DFT results

transition-state theory on rev-vdW-DF2//r2SCAN+rVV10 (no better than guessing on published processes) gives the initial uptake of MoCl5 after the inhibitor tris(dimethylamino)(methyl)silane (100 Pa; a full layer wherever it stays) on bare W(110) versus amorphous Si3N4 with surface densities of 4.3 nm⁻² NH2 and 4.3 nm⁻² NH (precursor pressure of 10 Pa) (remark: this method missed its lab check on sticking probabilities; first steps on ideal surfaces, not a film's selectivity; one patch of a glass that a learned potential made; the limits are for a further step that takes 1 s or no time; the slab has a lower form; this approach missed its lab check on selectivity; uptake on Si3N4 may be too high; uptake on W(110) may be too high) a lower limit of log10 of the uptake-rate ratio W(110)/Si3N4 at 550 °C of 0.4 and an upper limit of the common logarithm of the uptake rate on W(110) divided by that on Si3N4, 550 °C of 1.4.